DFT results

HSE06 run on AgC2Rb [P4/mmm], (110)-oriented surface, film thickness 15.8 Å finished: IP = 5.66 eV
HSE06 run on Tl5Br4I [C2/m], (100) surface, 13.5 Å film finished: IP = 5.92 eV
PBEsol run on CsF6LaRb2 [C2/m], (010)-oriented surface, film thickness 7.0 Å finished: IP = 6.50 eV
r2SCAN+D3(BJ)-ATM run on Cd3HgO4 [Pmn21], (110)-oriented surface, film thickness 9.6 Å finished: IP = 6.12 eV
r2SCAN+D3(BJ) run on Ba2N3Nb [C2/c], (001)-oriented surface, film thickness 19.7 Å finished: IP = 3.66 eV
HSE06 run on BeS3Zn2 [Imm2], (010)-oriented surface, film thickness 16.5 Å finished: IP = 6.64 eV
PBEsol+D3 run on Ag3KTe2 [C2/m], (100)-oriented surface, film thickness 15.7 Å finished: IP = 3.74 eV
N12-SX run on InGa3Al2N6 [P31m], (10-10) surface, 4.8 Å film finished: IP = 6.20 eV
HSE06 run on Ge2SeSnTe2 [Cm], (010)-oriented surface, film thickness 6.3 Å finished: IP = 4.78 eV
r2SCAN run on RbAu2PSe4 [I222], (010) surface, 16.0 Å film finished: IP = 5.31 eV
rVV10 run on MnPt3O8 [R-3m], sheet, 1 layer (remark: not the ground state) finished: IP = 7.34 eV
PBEsol run on As2CsKZn2 [P-3m1], (11-20)-oriented surface, film thickness 6.3 Å finished: IP = 3.72 eV
PBEsol run on NbO4Rh [I41md], (110)-oriented surface, film thickness 11.9 Å finished: IP = 6.40 eV
HSE06@PBE run on HgKSe, film with its surfaces parallel to the (001) planes, ca. 7 Å thick, in the ordered crystal's own setting, outermost K sites occupied by Cs finished: IP = 2.74 eV
HSE06 run on Cd3Hg2S2Te3 [R3m], (11-20)-oriented surface, film thickness 6.6 Å finished: IP = 5.77 eV
LDA run on MoNbS6V [Cm], freestanding sheet, 1L nanosheet finished: IP = 6.13 eV
HISS run on Mg2MnS6Sc2, film with its surfaces parallel to the (110) planes, ca. 10 Å thick, in the ordered crystal's own setting, outermost S sites occupied by Te finished: IP = 6.39 eV
PBEsol run on Cs2Cd2SPo2 [C2/m], (010) surface, 7.1 Å film finished: IP = 4.32 eV
r2SCAN run on PbPo [Fm-3m], (001) surface, 9.9 Å film finished: IP = 4.60 eV
r2SCAN+rVV10 run on Cl3Co, neutral Co vacancy in a sheet, 32-atom supercell (remark: doubtful: the cell isn't fully relaxed) finished: IP = 7.29 eV
PBEsol run on In2GaAlTe4 [C2], (100) surface, 17.6 Å film finished: IP = 4.87 eV
r2SCAN+D3(BJ) run on Cu2S3Zr, freestanding sheet finished: IP = 5.44 eV
HSE06 run on PdTeI [P42/mmc], (001) surface, 11.2 Å film finished: IP = 5.80 eV
HSE06 run on AgMnBr3 [C2/m], (010) surface, 12.2 Å film finished: IP = 7.48 eV